{"compound": "bare Cu(111)", "system": "reaction Hf(MeCp)2Me(OMe) → Hf(MeCp)2(OMe)* + Me* (Hf(MeCp)2Me(OMe) = methoxo(methyl)bis(methylcyclopentadienyl)hafnium) at a full inhibitor layer of butanethiol (bound by BuSH → C4H9S* + ½ H2; 6.1 per nm²), less one molecule per cell,, 1.48 nm² cell, gas at 10 Pa", "method": "transition-state theory on r2SCAN+rVV10", "remark": "not checked against measurements; a lower path may exist; a product has no bond to the surface, and might desorb; a surface atom is drawn up, over an unknown barrier; an unconfirmed saddle; the product can fall back, so it assumes a further step that takes 1 s; with estimated vibrations", "log10(r_net / s⁻¹) per site at 150 °C, competing reactions neglected": -33.8, "log10(r_net / s⁻¹) per site at 250 °C, competing reactions neglected": -28.5, "log10(r_net / s⁻¹) per site at 350 °C, competing reactions neglected": -26.2}
{"compound": "wurtzite Al0.75Sc0.25N alloyed with Ga at 33.3% of the cation sites", "system": "zero stress, one Al20Ga16Sc12N48 special quasirandom structure (SQS)", "method": "r2SCAN+rVV10", "average AIM (Bader) charge of Al [e]": 2.49, "average AIM (Bader) charge of Ga [e]": 1.65, "average AIM (Bader) charge of Sc [e]": 1.89, "average AIM (Bader) charge of N [e]": -2.06}